Mg4HgS5 (R3m, no. 160), temperature: 300, mass of: Hg, mass: 112.4
functional: Boltzmann equation in the hybrid HSE06, with Hg's mass set to 112.4
average lattice thermal conductivity at 300 K from the Boltzmann transport equation (HSE06, mass of one element changed): 8.47 W m-1 K-1
largest principal value of the HSE06 BTE lattice thermal conductivity tensor at 300 K after mass substitution on one element: 11.44 W m-1 K-1
lattice thermal conductivity along the least conductive direction at 300 K (BTE, HSE06, atomic mass of one element changed): 2.52 W m-1 K-1
κL,max/κL,min at 300 K (HSE06 phonon BTE, mass of one element altered): 4.54
isotopically pure κ_lat at 300 K (orientational average, phonon BTE, HSE06, mass substitution on one element): 8.77 W m-1 K-1
average phonon linewidth-to-frequency ratio at 300 K from the HSE06 Boltzmann transport equation with the mass of one element altered: 1.75 %